First-principles data

crystal, space group, system, functional, result, experiment
rock-salt BaSe, -, "(001) slab, 16.7 Å slab", LDA, theoretical smallest direct gap 1.812 eV, "bulk BaSe (NaCl structure, Fm-3m): smallest direct gap = 3.66 eV (2 K, at X)"
tungsten oxide (WO3), P4/nmm, "neutral missing O atom (next to 1 W), 32-atom cell, O-rich growth conditions", GGA-PBE, defect formation energy 3.8 eV, -